Calculated properties

Q: What does r2SCAN+rVV10 and PBEsol+U give for orthorhombic C8H12CoN2O4S in Pmc2_1?
A: The high-frequency dielectric constant ε_∞ is 2.92, the refraction index is 1.71, the refractive index anisotropy (Δn) is 0.110, the R (below E_g) is 0.069 and the optical polarizability is 23.1 Å³ per formula unit.

Task: estimate the r²SCAN result for Au2B2Se3S in C2 (remark: has imaginary modes).
Answer: high-frequency dielectric constant ε_∞ 10.4, refraction index 3.22, refractive index anisotropy (Δn) 0.230, R (below E_g) 0.277, optical polarizability 26.2 Å³ per formula unit and highest longitudinal-optic (LO) polar mode frequency 606 cm⁻¹

Task: estimate the HSE06 result for orthorhombic PbB4O7 in Pmn2_1.
Answer: high-frequency dielectric constant ε_∞ 3.60, refraction index 1.90, refractive index anisotropy (Δn) 0.007, R (below E_g) 0.096 and optical polarizability 11.4 Å³ per formula unit
In experiments on it, the refractive index is 1.935 (at 589 nm, higher of two listed indices).

Q: What does HSE06 give for CaHPO3·H2O in P21/c?
A: The high-frequency dielectric constant ε_∞ is 2.50, the refraction index is 1.58, the refractive index anisotropy (Δn) is 0.036, the R (below E_g) is 0.051 and the optical polarizability is 7.41 Å³ per formula unit.